{"compound": "anti-K2NiF4-type Ca₄Sb₂O", "system": "in the Ca₄Bi₂O lattice", "method": "DFT-PBEsol", "lowest optical phonon at the zone centre (negative if imaginary) [cm⁻¹]": 17.71}
{"compound": "VInZn₂As₄", "space_group": "I4̄", "method": "PET-OMAD-S (machine-learned potential)", "lowest optical phonon at the zone centre (negative if imaginary) [cm⁻¹]": 56.05}
{"compound": "Cs₂IBr", "space_group": "Fm3̄m", "system": "under biaxial strain of +1.6% in the (001) plane", "method": "DFT-PBEsol", "lowest optical phonon at the zone centre (negative if imaginary) [cm⁻¹]": 49.36, "mean electronic relative permittivity": 3.263}
{"compound": "HgCdSe₂", "space_group": "P3m1", "system": "+2.4% [11̄00] uniaxial strain, lateral dimensions fixed", "method": "optB88-vdW", "lowest optical phonon at the zone centre (negative if imaginary) [cm⁻¹]": 27.16}
{"compound": "wurtzite cadmium monosulfide", "method": "MACE-MPA-0 (machine-learned potential)", "lowest optical phonon at the zone centre (negative if imaginary) [cm⁻¹]": 40.04}
{"compound": "Ti4V3N7", "space_group": "C2/m", "method": "GFN1-xTB (tight binding)", "lowest optical phonon at the zone centre (negative if imaginary) [cm⁻¹]": 92.01}
{"compound": "NiPtRb₄H₄", "space_group": "P4/mmm", "method": "MACE-MPA-0 (machine-learned potential)", "lowest optical phonon at the zone centre (negative if imaginary) [cm⁻¹]": 25.97}
{"compound": "Co₂Hf", "space_group": "Fd3̄m", "system": "pressure: 3 GPa", "method": "DFT-PBE", "lowest optical phonon at the zone centre (negative if imaginary) [cm⁻¹]": 104.0}